| crystal | space group | system | theory | remark | result |
|---|---|---|---|---|---|
| Ag₅Al | No. 65 | - | EAM (force field) | - | volume 16.9 Å³ per atom |
| Sn2InSbTe5 | P21 | sheet, 2 layers | rev-vdW-DF2 | doubtful: differences from other cells or methods may come from unequal k-meshes, smearings or other settings | hole mass (harmonic mean over directions) 0.225 m_e |
| FrLuSe₂ | No. 166 | - | r²SCAN+rVV10 | - | hole mass (harmonic mean over directions) 0.425 m_e |
| Ba2NiGe | R3m | - | PET-OMat-S (machine-learned potential) | without LO-TO splitting | highest zone-center phonon frequency 164 cm⁻¹ |
| ThSb | Pm-3m | (110) surface, 16.2 Å film | LDA | - | density of states within about 0.2 eV of the Fermi level 1.030 states/eV per atom |
| ordered GaSe₀.₂₅S₀.₇₅ | No. 12 | In_Ga defect (site 4 of 4), 1/24 substitution | HSE06+D3(BJ) | doubtful: it includes the strain energy of another functional's geometry | substitution energy 0.37 eV |
| Sc2Zr3N4 | P-3m1 | (10-10) surface, 11.1 Å film | r²SCAN+D3(BJ)-ATM | - | calculated band gap 0.00 eV |
| RbK₃Au₂P₂ | No. 6 | Ba_K defect (site 2 of 3), 1/12 substitution | PET-MAD-S 1.6 (machine-learned potential) | - | substitution energy -0.70 eV |
| Zr₃Ni₄Si₂ | No. 157 | V_Zr⁰ defect, 27 atoms/cell | HSE06 | - | density of states within about 0.4 eV of the Fermi level 0.528 states/eV per atom |
| ordered MoS₀.₅Se₁.₅ | No. 26 | sheet, thickness of 2 layers | TASK | doubtful | ionization potential 5.62 eV |
| V₅S₈ | No. 12 | Lu_V defect (site 3 of 3), 1/10 substitution | HISS | - | net spin moment of the cell 16 μB; largest spin moment on one atom 1.935 μB |
| W₂RhCo | No. 139 | - | rMS-RPBEl | - | density of states within about 0.4 eV of the Fermi level 0.545 states/eV per atom |
| NbWGe₂Si₂ (100) surface | No. 12 | 12.2 Å thin film | SevenNet-l3i5 (machine-learned potential) | - | surface energy 0.97 J/m² |
| ordered Hg₀.₆Zn₀.₄Te (100) surface | No. 44 | 8.9 Å thin film | r²SCAN+D3(BJ) | - | ionization potential 5.21 eV |
| Sc₄CSe₃ | No. 65 | - | PBEsol | - | density of states within about 0.4 eV of the Fermi level 0.356 states/eV per atom |
| NbW₂S₃Te₃ | No. 8 | - | rev-vdW-DF2 | - | calculated band gap 0.00 eV |